Calculated properties

one Cd atom on free-standing monolayer 1T-TiS2 with two S vacancies, one in each face and as close as they can be
functional: RPBE on r2SCAN+rVV10 geometries
remark: the same calculation in r2SCAN+rVV10 missed its lab check; the empty opening is metastable
binding energy at the most stable site, relative to the free atom (positive = bound): 0.23 eV
saddle-point energy for passing through, measured from the free-atom limit: 1.75 eV
energy at the most stable site relative to an adatom on the pristine sheet: -0.37 eV
energy change from an adatom on the pristine sheet to the transition state for crossing the sheet: 1.62 eV

CuAl₂ (I4/mcm, No. 140), substitutional-interstitial Ru-O pair (Ru on the Cu site), modelled in a 96-site supercell of the θ phase
functional: PBEsol on rescaled r2SCAN geometries
remark: not checked against measurements
binding energy (most stable structure identified, positive for attraction and negative for repulsion): 0.122 eV

one Ag atom on free-standing pristine monolayer 1H-WSe2, at 4% biaxial tension
functional: RPBE on r2SCAN+rVV10 geometries
remark: the same calculation in r2SCAN+rVV10 missed its lab check
binding energy at the most stable site, relative to the free atom (positive = bound): 0.08 eV
saddle-point energy for passing through, measured from the free-atom limit: 2.76 eV

Ru (P6₃/mmc, No. 194), substitutional-interstitial Mg-O pair (Mg on the Ru site), 96-site supercell, pair distance 1.84 Å, no shared host neighbors, O coordinated to 3 Ru
functional: PBEsol on rescaled r2SCAN geometries
remark: not checked against measurements
Eb (positive if bound): 0.814 eV

Mo (Im-3m, No. 229), interstitial carbon atom paired with a substitutional sulfur atom on the molybdenum site, 108-site supercell, pair distance 1.77 Å, no shared host neighbors, C coordinated to 5 Mo
functional: r2SCAN meta-GGA
remark: not checked against measurements; the interaction reaches far, so further shells and periodic images may matter
Eb (positive if bound): 0.941 eV

Cu (Fm-3m, No. 225), substitutional-interstitial Ag-B pair (Ag on the Cu site), 108-site supercell, pair separation 2.93 Å, 3 common host neighbors, B coordinated by 6 Cu
functional: RPBE on rescaled r2SCAN geometries
remark: not checked against measurements; the lone B has another site of nearly the same energy
Eb (positive if bound): 0.080 eV

single Rh atom on freestanding pristine monolayer 1T-PtSe₂
functional: r2SCAN+rVV10
remark: this method missed its lab check; may not be converged; at its deepest site the atom has taken the place of one Pt, which it pushed off
binding energy at the most stable site, relative to the free atom (positive = bound): 3.16 eV
ΔE at the most stable site vs. bulk Rh: 2.63 eV

Ir (Fm-3m, No. 225), Si on one Ir site paired with O displaced from the center of a second, vacant Ir site, supercell of 108 sites, pair distance 4.26 Å, ideal sites 4.72 Å apart, 1 shared host neighbour, O with 3 neighbouring Ir
functional: r2SCAN meta-GGA
remark: this method missed its lab check on indium's pairs in Cu and Ag; may include binding to the vacancy beside O; the interaction reaches far, so further shells and periodic images may matter
Eb (positive if bound): 0.122 eV

NiSi (Pnma, No. 62), Ge–O complex, with Ge substituting for Si and O sitting off-center in the Ni vacancy,, MnP prototype, 96-site cell, pair distance d = 2.95 Å vs 2.26 Å between their ideal sites, no host neighbors in common, O 3-fold coordinated by Si
functional: r2SCAN meta-GGA
remark: not checked against measurements; may include binding to the vacancy beside O
Eb (positive if bound): 0.277 eV

single Pb atom on freestanding 1T-PtS₂ monolayer with one S vacancy in the top S layer
functional: RPBE on r2SCAN+rVV10 geometries
remark: the same calculation in r2SCAN+rVV10 missed its lab check
binding energy at the most stable site, relative to the free atom (positive = bound): 2.59 eV
energy at the most stable site relative to an adatom on the pristine sheet: -1.54 eV

one H atom on free-standing graphene with a six-atom hole (one ring) whose 6 rim atoms each carry one H
functional: RPBE-D3(0) on r2SCAN+rVV10 geometries
remark: barely checked against measurements
binding energy at the most stable site (relative to the free atom, positive if bound): 1.93 eV
E_ads(½ H₂) at the deepest site: 0.36 eV
energy relative to an adatom on the pristine sheet, at its deepest site: -1.10 eV

one Zr atom on free-standing monolayer 1T-HfS2 with one S vacancy in the upper face
functional: r2SCAN+rVV10
remark: this method missed its lab check; a site away from the opening is lower
binding energy at the most stable site, relative to the free atom (positive = bound): 5.32 eV
ΔE at the most stable site vs. bulk Zr: 0.64 eV
energy at the most stable site relative to an adatom on the pristine sheet: -0.54 eV

one Au atom on suspended single-layer 1H-MoTe₂ with two vertically aligned Te vacancies, one per face
functional: r2SCAN+rVV10
remark: this method missed its lab check; at its deepest site the atom has taken the place of one Mo, which it pushed off
binding energy at the most stable site, relative to the free atom (positive = bound): 3.28 eV
ΔE at the most stable site vs. bulk Au: 0.54 eV
energy at the most stable site relative to an adatom on the pristine sheet: -1.89 eV

one Sr atom on substrate-free monolayer 1H-MoSe₂ with a Mo-centred vacancy including three of its first-shell Se atoms (cut from the top face)
functional: HSE06+rVV10 on r2SCAN+rVV10 geometries
remark: the same calculation in r2SCAN+rVV10 missed its lab check
binding energy at the most stable site, relative to the free atom (positive = bound): 4.39 eV
saddle-point energy for passing through, measured from the free-atom limit: -3.14 eV
energy at the most stable site relative to an adatom on the pristine sheet: -3.09 eV
energy change from an adatom on the pristine sheet to the transition state for crossing the sheet: -1.83 eV

Rh (Fm-3m, No. 225), substitutional-interstitial Ti-H pair (Ti on the Rh site), 108-site supercell, pair separation 2.07 Å, 4 common host neighbors, H coordinated by 5 Rh
functional: r2SCAN meta-GGA
remark: not checked against measurements
Eb (positive if bound): 0.029 eV

one V atom on free-standing monolayer 1T-TiS2 with two S vacancies, one in each face and as close as they can be
functional: HSE06+rVV10 on r2SCAN+rVV10 geometries
remark: the same calculation in r2SCAN+rVV10 missed its lab check; the empty opening is metastable; a lower state that displaces an atom of the sheet isn't counted
binding energy at the most stable site, relative to the free atom (positive = bound): 4.13 eV
energy at the most stable site relative to an adatom on the pristine sheet: -0.06 eV